Calculated properties

Calculations on thermal atomic layer deposition of Rh on Rh(111) using [RhCl(CO)2]2 and NH3 (doses: 10 Pa for 2 s then 100 Pa for 10 s, with 5 s purges) with a mean-field microkinetic model on r2SCAN+rVV10//rev-vdW-DF2 (worse than guessing on published processes) (remark: this model missed its lab check; depends on steps whose barriers are unknown; the model has no sink for the precursor's carbon, so any that stays limits growth; the slab's lower magnetic state isn't used; unlimited, CVD-like growth from an endless supply of gas; growth may be false, as it's under a layer whose volatility is assumed) yield a net number of Rh atoms deposited per unit area per cycle at 300 °C of 0.51 atoms/nm².